First-principles data

r2SCAN meta-GGA run on non-crystalline In-Zn oxide of metal composition In:Zn = 1:2, Zn atom (neighbours O at 1.86, 1.88 and 1.93 Å; nearest metal Zn at 2.86 Å; 2.34 Å from the defect) at an O vacancy (charge +2; the missing O was bonded to 2 In and 2 Zn; nearest metals Zn at 2.1 Å, Zn at 2.3 Å, In at 2.4 Å, In at 2.4 Å and Zn at 2.8 Å) (remark: such values missed their lab check; a learned potential made the glass; includes a lasting rearrangement of the glass) finished: C_Q(⁶⁷Zn) = 51.7 MHz, η (EFG) = 0.41
HSE06 on r²SCAN geometries run on amorphous In-Ga-Zn oxide (In:Ga:Zn = 1:1:2), Zn atom (bonded to 3 O; to 4 O without the defect; 1.60 Å from the defect) at an O vacancy (charge 0; the missing O was bonded to 1 Ga and 2 Zn; nearest metals Zn at 1.6 Å, Ga at 1.6 Å, Zn at 2.1 Å, Zn at 3.3 Å and Ga at 3.3 Å) (remark: such values missed their lab check; a learned potential made the glass; includes a lasting rearrangement of the glass; the sign means little, as η is near 1) finished: C_Q(⁶⁷Zn) = 11.9 MHz
HSE06 on r²SCAN geometries run on non-crystalline In-Zn oxide of metal composition In:Zn = 2:1, Zn atom (bonded to 5 O at 1.97 to 2.19 Å), defect-free, quenched sample 5 (remark: such values missed their lab check; a learned potential made the glass; the sign means little, as η is near 1) finished: C_Q(⁶⁷Zn) = -14.9 MHz
r2SCAN meta-GGA run on amorphous In-Ga-Zn oxide (In:Ga:Zn = 5:1:6), Zn atom (bonded to 4 O; 3.45 Å from the defect) at an O vacancy with one H 2.7 Å away (charge -1; as H on metal; the missing O was bonded to 1 In and 3 Zn; the metals nearest to the vacant site are Zn at 1.6 Å, Zn at 1.8 Å, In at 2.0 Å, Zn at 2.2 Å and Zn at 3.1 Å) (remark: such values missed their lab check; a learned potential made the glass; it may ionize in a larger cell; metals trap two of the electrons, and in HSE06 such forms are almost never as stable as charge +1; the sign means little, as η is near 1) finished: C_Q(⁶⁷Zn) = -11.9 MHz, η (EFG) = 0.98
r2SCAN meta-GGA run on non-crystalline In-Zn oxide of metal composition In:Zn = 1:5, Zn atom (bonded to 4 O and 1 H; to 4 O without the defect; 2.05 Å from the defect) at interstitial H (charge -1; as H on metal; nearest metals Zn at 1.6 Å, Zn at 1.9 Å, Zn at 2.1 Å, Zn at 3.0 Å and Zn at 3.1 Å) (remark: such values missed their lab check; a learned potential made the glass; usually not the lowest form at this charge) finished: C_Q(⁶⁷Zn) = -13.4 MHz, η (EFG) = 0.59
HSE06 on r²SCAN geometries run on amorphous In-Ga-Zn oxide (In:Ga:Zn = 2:1:3), Zn atom (bonded to 4 O; 3.35 Å from the defect) at an O vacancy holding one H (charge +1; as H on metal; the missing O was bonded to 3 In; nearest metals In at 2.1 Å, In at 2.2 Å, In at 2.6 Å, Ga at 2.7 Å and Ga at 3.2 Å) (remark: such values missed their lab check; a learned potential made the glass) finished: C_Q(⁶⁷Zn) = 23.1 MHz
LAK on r²SCAN geometries run on amorphous In-Zn oxide (In:Zn = 1:1), Zn atom (bonded to 4 O; 3.26 Å from the defect) at an O vacancy (charge 0; the missing O was bonded to 4 In; nearest metals In at 1.4 Å, In at 2.0 Å, In at 2.4 Å, In at 2.5 Å and Zn at 3.3 Å) (remark: such values missed their lab check; a learned potential made the glass) finished: C_Q(⁶⁷Zn) = 17.1 MHz
HSE06 on r²SCAN geometries run on a-In–Ga–Zn–O with cation ratio In:Ga:Zn = 4:2:3, Zn atom (bonded to 4 O; to 5 O without the defect; 2.40 Å from the defect) at an O vacancy holding two H (charge 0; as two H on metals; the missing O was bonded to 1 In, 1 Ga and 2 Zn; nearest metals Ga at 1.6 Å, Zn at 1.9 Å, In at 2.5 Å, Zn at 2.7 Å and Zn at 3.4 Å) (remark: such values missed their lab check; a learned potential made the glass) finished: C_Q(⁶⁷Zn) = 31.1 MHz
r2SCAN meta-GGA run on amorphous Ga-Zn oxide (Ga:Zn = 1:2), Zn atom (neighbours O at 1.89, 1.92, 2.01 and 2.04 Å; nearest metal Zn at 3.01 Å; 2.33 Å from the defect) at interstitial H (charge +1; as a hydroxyl; nearest metals Zn at 2.3 Å, Zn at 2.4 Å, Ga at 2.5 Å, Zn at 2.5 Å and Zn at 2.5 Å) (remark: such values missed their lab check; a learned potential made the glass) finished: C_Q(⁶⁷Zn) = -20.4 MHz, η (EFG) = 0.55
HSE06 on r²SCAN geometries run on non-crystalline Ga-Zn oxide of metal composition Ga:Zn = 2:1, Zn atom (bonded to 4 O at 1.96 to 2.06 Å), defect-free, quenched sample 7 (remark: such values missed their lab check; a learned potential made the glass) finished: C_Q(⁶⁷Zn) = 14.4 MHz
r2SCAN meta-GGA run on non-crystalline Ga-Zn oxide of metal composition Ga:Zn = 1:1, Zn atom (bonded to 4 O; 3.40 Å from the defect) at an O vacancy (charge +2; the missing O was bonded to 2 Ga and 1 Zn; nearest metals Ga at 1.9 Å, Zn at 2.0 Å, Ga at 2.7 Å, Ga at 3.3 Å and Zn at 3.4 Å) (remark: such values missed their lab check; a learned potential made the glass) finished: C_Q(⁶⁷Zn) = -22.5 MHz, η (EFG) = 0.40
HSE06 on r²SCAN geometries run on non-crystalline In-Zn oxide of metal composition In:Zn = 1:3, Zn atom (bonded to 3 O; to 4 O without the defect; 2.35 Å from the defect) at an O vacancy (charge +2; the missing O was bonded to 1 In and 3 Zn; nearest metals Zn at 2.3 Å, Zn at 2.3 Å, Zn at 2.5 Å, In at 2.5 Å and Zn at 3.1 Å) (remark: such values missed their lab check; a learned potential made the glass; includes a lasting rearrangement of the glass) finished: C_Q(⁶⁷Zn) = 50.4 MHz
HSE06 on r²SCAN geometries run on a-In–Ga–Zn–O with cation ratio In:Ga:Zn = 2:3:1, Zn atom (bonded to 4 O; 2.49 Å from the defect) at an O vacancy holding one H (charge -1; as H on metal; the missing O was bonded to 1 In, 2 Ga and 1 Zn; nearest metals Ga at 1.6 Å, Ga at 1.8 Å, Zn at 2.5 Å, In at 2.8 Å and Ga at 3.3 Å) (remark: such values missed their lab check; a learned potential made the glass; metals trap two of the electrons, and in HSE06 such forms are almost never as stable as charge +1) finished: C_Q(⁶⁷Zn) = 37.0 MHz
r2SCAN meta-GGA run on a-In–Ga–Zn–O with cation ratio In:Ga:Zn = 2:1:1, Zn atom (bonded to 3 O; to 4 O without the defect; 2.86 Å from the defect) at interstitial H (charge -1; as H on metal; nearest metals In at 1.8 Å, In at 2.7 Å, Zn at 2.8 Å, Zn at 2.9 Å and Zn at 3.5 Å) (remark: such values missed their lab check; a learned potential made the glass; usually not the lowest form at this charge; the sign means little, as η is near 1) finished: C_Q(⁶⁷Zn) = -47.0 MHz, η (EFG) = 0.90
HSE06 on r²SCAN geometries run on non-crystalline Ga-Zn oxide of metal composition Ga:Zn = 1:5, Zn atom (bonded to 5 O; 3.44 Å from the defect) at an O vacancy (charge 0; the missing O was bonded to 1 Ga and 3 Zn; nearest metals Ga at 1.4 Å, Zn at 1.7 Å, Zn at 2.0 Å, Zn at 2.3 Å and Zn at 3.4 Å) (remark: such values missed their lab check; a learned potential made the glass) finished: C_Q(⁶⁷Zn) = -11.7 MHz
r2SCAN meta-GGA run on amorphous In-Ga-Zn oxide (In:Ga:Zn = 3:2:1), Zn atom (bonded to 4 O; 3.19 Å from the defect) at interstitial H (charge -1; as H on metal; nearest metals In at 1.8 Å, In at 1.9 Å, Ga at 2.9 Å, Ga at 3.0 Å and Ga at 3.1 Å) (remark: such values missed their lab check; a learned potential made the glass; usually not the lowest form at this charge; includes a lasting rearrangement of the glass; the sign means little, as η is near 1) finished: C_Q(⁶⁷Zn) = 18.5 MHz, η (EFG) = 0.93
r2SCAN meta-GGA run on amorphous In-Ga-Zn oxide (In:Ga:Zn = 1:3:6), Zn atom (bonded to 4 O at 1.94 to 2.09 Å), defect-free, quenched sample 5 (remark: such values missed their lab check; a learned potential made the glass) finished: C_Q(⁶⁷Zn) = 16.6 MHz, η (EFG) = 0.36
r2SCAN meta-GGA run on a-In–Ga–Zn–O with cation ratio In:Ga:Zn = 3:1:1, Zn atom (neighbours O at 1.92, 1.93 and 1.98 Å; H at 1.75 Å; nearest metal Ga at 2.96 Å; 1.75 Å from the defect) at an O vacancy holding two H (charge 0; as two H on metals; the missing O was bonded to 4 In; nearest metals In at 2.1 Å, In at 2.2 Å, In at 2.4 Å, In at 2.6 Å and In at 3.8 Å) (remark: such values missed their lab check; a learned potential made the glass; the structure isn't a minimum in HSE06) finished: C_Q(⁶⁷Zn) = 21.6 MHz, η (EFG) = 0.70
r2SCAN meta-GGA run on a-In–Ga–Zn–O with cation ratio In:Ga:Zn = 1:1:4, Zn atom (bonded to 4 O; 2.94 Å from the defect) at an O vacancy with one H 4.2 Å away (charge -1; as H on metal; the missing O was bonded to 4 Zn; the metals nearest to the vacant site are Zn at 1.5 Å, Zn at 1.7 Å, In at 2.1 Å, Zn at 2.7 Å and Zn at 3.3 Å) (remark: such values missed their lab check; a learned potential made the glass; it may ionize in a larger cell; metals trap two of the electrons, and in HSE06 such forms are almost never as stable as charge +1) finished: C_Q(⁶⁷Zn) = -14.5 MHz, η (EFG) = 0.68
r2SCAN meta-GGA run on amorphous InGaZnO4, Zn atom (bonded to 4 O; 3.92 Å from the defect) at an O vacancy (charge +2; the missing O was bonded to 1 In, 1 Ga and 2 Zn; nearest metals Zn at 2.2 Å, Zn at 2.4 Å, Ga at 2.5 Å, In at 2.6 Å and Ga at 3.5 Å) (remark: such values missed their lab check; a learned potential made the glass) finished: C_Q(⁶⁷Zn) = -19.0 MHz, η (EFG) = 0.70
LAK on r²SCAN geometries run on non-crystalline Ga-Zn oxide of metal composition Ga:Zn = 5:1, Zn atom (bonded to 4 O and 1 H; to 4 O without the defect; 1.72 Å from the defect) at an O vacancy with one H 2.4 Å away (charge -1; as H on metal; the missing O was bonded to 3 Ga; the metals nearest to the vacant site are Ga at 1.5 Å, Ga at 1.7 Å, Ga at 2.1 Å, Ga at 3.1 Å and Zn at 3.4 Å) (remark: such values missed their lab check; a learned potential made the glass; metals trap two of the electrons) finished: C_Q(⁶⁷Zn) = 17.9 MHz
HSE06 on r²SCAN geometries run on a-In–Ga–Zn–O with cation ratio In:Ga:Zn = 2:1:2, Zn atom (bonded to 4 O; 3.98 Å from the defect) at an O vacancy (charge +2; the missing O was bonded to 1 In, 1 Ga and 1 Zn; nearest metals Ga at 1.9 Å, Zn at 2.0 Å, In at 2.6 Å, Ga at 3.3 Å and Ga at 3.3 Å) (remark: such values missed their lab check; a learned potential made the glass; includes a lasting rearrangement of the glass) finished: C_Q(⁶⁷Zn) = 18.2 MHz